HfMoO4 (C2/m) by a search for hops corrected in HSE06 (with a learned potential, which alone relaxed some or all structures) (remark: here with no correction for the supercell's size) => HSE06 hybrid-functional diffusion barrier of oxygen vacancies along the easiest route 1.05 eV
BiOI (P4/nmm) by HSE06 (on a learned potential's structures, which DFT didn't relax again where its forces were small, with any size correction from that potential's own relaxations, and in HSE06's lattice) (remark: here with no correction for the supercell's size) => HSE06 hybrid-functional diffusion barrier of oxygen vacancies along the easiest route 0.61 eV
Ba2HfO4 (I4/mmm) by HSE06 (on a learned potential's structures, which DFT didn't relax again where its forces were small, with any size correction from that potential's own relaxations, and in HSE06's lattice) (remark: here with no correction for the supercell's size) => HSE06 hybrid-functional diffusion barrier of oxygen vacancies along the easiest route 0.81 eV
MnTaNbO6 (P21212) by HSE06 (on a learned potential's structures, which DFT didn't relax again where its forces were small, with any size correction from that potential's own relaxations, and in HSE06's lattice) (remark: here with no correction for the supercell's size) => HSE06 hybrid-functional diffusion barrier of oxygen vacancies along the easiest route 1.19 eV